First-principles data

Task: estimate the r²SCAN+rVV10 result for Cs$_{2}$KSbCl$_{6}$ in Fm$\bar{3}$m.
Answer: cell volume per atom 34.2 A^3/atom

Task: estimate the a calculation of effective masses (r²SCAN on HSE06's structure, without spin-orbit coupling) result for Ca$_{3}$Mg$_{3}$Ge$_{2}$S$_{8}$ in R3m.
Answer: mean hole effective mass m$_{h}$* 0.15 mₑ, electron DOS mass 0.57 mₑ, effective electron mass m$_{n}$* in the direction of lowest mass 0.25 mₑ, heaviest principal electron mass 0.46 mₑ, vertical energy gap from the conduction band edge to the next band up 0.17 eV and valence-band DOS effective mass 0.14 mₑ

Task: estimate the DFT (r2SCAN) result for ScTiPt$_{2}$ in Fm$\bar{3}$m.
Answer: ΔH$_{f}$ -1.04 eV atom⁻¹

Q: What does DFT (r2SCAN) give for NaNbO$_{3}$ in R3m?
A: The magnetization M is 0.00 μB per atom.